{"compound": "In-Zn-O in the amorphous phase (In:Zn at. ratio 1:2)", "system": "O atom (bonded to 2 In and 2 Zn; 2.96 Å from the defect) at an O vacancy holding one H (charge -1; as H on metal; the missing O was bonded to 2 In and 2 Zn; nearest metals Zn at 1.9 Å, In at 2.1 Å, In at 2.3 Å, Zn at 2.7 Å and Zn at 3.2 Å)", "method": "HSE06 on r²SCAN geometries", "remark": "such values missed their lab check; a learned potential made the glass; it may ionize in a larger cell; metals trap two of the electrons, and in HSE06 such forms are almost never as stable as charge +1", "quadrupole coupling C_Q of ¹⁷O [MHz]": 1.72}
{"compound": "amorphous In-Ga-Zn oxide (In:Ga:Zn = 3:2:1)", "system": "O atom (bonded to 4 In; 2.73 Å from the defect) at an O vacancy (charge +2; the missing O was bonded to 4 In; nearest metals In at 2.2 Å, In at 2.4 Å, In at 2.5 Å, In at 2.5 Å and In at 3.0 Å)", "method": "LAK on r²SCAN geometries", "remark": "such values missed their lab check; a learned potential made the glass", "quadrupole coupling C_Q of ¹⁷O [MHz]": 3.50}
{"compound": "amorphous In-Ga oxide (In:Ga = 1:5)", "system": "O atom (bonded to 2 In and 1 Ga at 1.82 to 2.19 Å), defect-free, quenched sample 5", "method": "DFT (r2SCAN)", "remark": "such values missed their lab check; a learned potential made the glass", "quadrupole coupling C_Q of ¹⁷O [MHz]": 4.91, "field-gradient asymmetry η": 0.43}
{"compound": "Ga-Zn-O in the amorphous phase (Ga:Zn at. ratio 5:1)", "system": "O atom (bonded to 3 Ga at 1.82 to 2.04 Å), defect-free, quenched sample 7", "method": "DFT (r2SCAN)", "remark": "such values missed their lab check; a learned potential made the glass", "quadrupole coupling C_Q of ¹⁷O [MHz]": 4.94, "field-gradient asymmetry η": 0.54}
{"compound": "In-Ga-O in the amorphous phase (In:Ga at. ratio 2:1)", "system": "O atom (bonded to 1 In and 2 Ga at 1.82 to 2.16 Å), defect-free, quenched sample 5", "method": "HSE06 on r²SCAN geometries", "remark": "such values missed their lab check; a learned potential made the glass", "quadrupole coupling C_Q of ¹⁷O [MHz]": 5.75}
{"compound": "amorphous mixed oxide of indium, gallium and zinc in the atomic proportions 1:4:1", "system": "O atom (bonded to 1 In, 2 Ga and 1 Zn at 1.97 to 2.31 Å), defect-free, quenched sample 4", "method": "DFT (r2SCAN)", "remark": "such values missed their lab check; a learned potential made the glass", "quadrupole coupling C_Q of ¹⁷O [MHz]": 3.32, "field-gradient asymmetry η": 0.21}
{"compound": "amorphous Ga-Zn oxide (Ga:Zn = 1:2)", "system": "O atom (bonded to 3 Ga at 1.84 to 2.05 Å), defect-free, quenched sample 5", "method": "DFT (r2SCAN)", "remark": "such values missed their lab check; a learned potential made the glass", "quadrupole coupling C_Q of ¹⁷O [MHz]": 4.54, "field-gradient asymmetry η": 0.29}
{"compound": "amorphous mixed oxide of indium, gallium and zinc in the atomic proportions 2:3:1", "system": "O atom (bonded to 1 In and 2 Ga at 1.87 to 2.14 Å), defect-free, quenched sample 5", "method": "HSE06 on r²SCAN geometries", "remark": "such values missed their lab check; a learned potential made the glass", "quadrupole coupling C_Q of ¹⁷O [MHz]": 5.11}
{"compound": "Ga-Zn-O in the amorphous phase (Ga:Zn at. ratio 2:1)", "system": "O atom (bonded to 3 Ga at 1.86 to 1.95 Å) (the higher in coupling of 2 such), defect-free, quenched sample 5", "method": "HSE06 on r²SCAN geometries", "remark": "such values missed their lab check; a learned potential made the glass", "quadrupole coupling C_Q of ¹⁷O [MHz]": 6.33}
{"compound": "amorphous mixed oxide of indium, gallium and zinc in the atomic proportions 3:1:1", "system": "O atom (bonded to 2 In, 1 Ga and 1 Zn; 3.47 Å from the defect) at an O vacancy (charge +2; the missing O was bonded to 3 In and 1 Zn; nearest metals In at 2.2 Å, In at 2.4 Å, Zn at 2.7 Å, In at 2.7 Å and Zn at 2.9 Å)", "method": "LAK on r²SCAN geometries", "remark": "such values missed their lab check; a learned potential made the glass; the sign means little, as η is near 1", "quadrupole coupling C_Q of ¹⁷O [MHz]": 1.97}